Calculated properties

- HgMnBr3 (space group C2/m, No. 12): r2SCAN+U+rVV10 distance to the next valence band of its spin 0.03 eV
- Y9InSi3S21 (space group R3, No. 146): r2SCAN electron effective mass 0.95 electron masses
- MnH2Se2O8 (space group P21/c, No. 14): r2SCAN+U electron mass (at 24° from the normal to the bc plane) 0.55 m_e, electron mass (at 4° from [10−1]) 0.61 m_e, electron mass (along b) 0.62 m_e
- RbVO3 (space group Pbcm): r2SCAN shifted to the HSE06 gap refractive index at 589 nm (along a) 1.93, refractive index at 589 nm (along b) 1.93, refractive index at 589 nm (along c) 1.79